Computed values

BaZnOTe (P63mc, No. 186), at T = 300 K by r²SCAN+rVV10 -> frequency below which heat is carried (50%) 46 cm-1, frequency below which heat is carried (90%) 101 cm-1